DFT-PBEsol gives tetragonal BeOsSi (No. 107) an atomic volume of 11.3 Å^3/atom. DFT-r2SCAN gives rhombohedral Cr4WC4N (No. 166) an atomic volume of 9.3 Å^3/atom. DFT-r2SCAN gives hexagonal La6CoSn2 (No. 189) a mean density of states in a window of roughly ±0.2 eV centred on EF of 1.265 states/eV per atom. r2SCAN+rVV10 predicts that SnWSSe3 (Pm) has a length of lattice vector a of 5.895 angstrom, a cell parameter along the b axis of 3.577 angstrom, a unit-cell parameter c of 6.771 angstrom, a crystallographic density Dx of 6.651 g/cm³, an average distance from each atom to its closest neighbor of 2.495 angstrom and a lattice angle β of the conventional cell of 91.91 °. DFT-PBEsol predicts that orthorhombic V3GeN (No. 63) has a length of lattice vector a of 2.990 angstrom, a cell parameter along the b axis of 10.00 angstrom, a unit-cell parameter c of 7.724 angstrom, a crystallographic density Dx of 6.884 g/cm³ and an average distance from each atom to its closest neighbor of 2.089 angstrom. SevenNet-0 (machine-learned potential) gives hexagonal NbCu3Al2 (No. 194) (remark: without LO-TO splitting) a highest phonon wavenumber at q = 0 (without LO–TO splitting) of 334 cm^-1. DFT-r2SCAN gives orthorhombic perovskite CaVO3 (at p = 4 GPa) an atomic volume of 10.5 Å^3/atom. DFT-r2SCAN gives orthorhombic CrGa2As2 (No. 72) a net spin moment of 0.40 μB/atom. revPBE0 gives B3 MgTe (-1.5% [111] uniaxial strain) a theoretical lowest direct band-gap energy E_dir of 3.983 eV and an optical transition energy (median) of 6.526 eV. In experiments on unstrained MgTe (zincblende, F-43m), the band gap is 3.4 eV (direct, low temperature). DFT-r2SCAN gives Sc2VNiO6 (P21/c) an atomic volume of 10.1 Å^3/atom. RPA@r2SCAN predicts that tetragonal MgGeS2 (No. 123) has a formation energy from the elements of -0.97 eV/atom. HLE16 predicts that delafossite AgAlO2 (R-3m) (+0.75% uniaxial strain along [11-20]) has an optical transition energy (median) of 6.645 eV. r2SCAN+D3(BJ) predicts that triclinic BiSb3P4S4 (No. 1) has a theoretical energy band gap of 1.04 eV. DFT-r2SCAN predicts that rhombohedral HfZrMo2N4 (No. 160) has a crystallographic density Dx of 9.764 g/cm³, an average distance from each atom to its closest neighbor of 2.186 angstrom, a length of lattice vector a of 3.187 angstrom, a unit-cell parameter c of 30.03 angstrom and a mean Mo-site bond distance (CN = 6) of 2.206 angstrom. DFT (LDA) predicts that orthorhombic Sc4SnSe3 (No. 65) (-2.25% (010) biaxial strain) has a mean density of states in a window of roughly ±0.2 eV centred on EF of 0.473 states/eV per atom. DFT-PBEsol predicts that Cd2SeTe (P-4m2) has a CBM effective mass of 0.04 mₑ.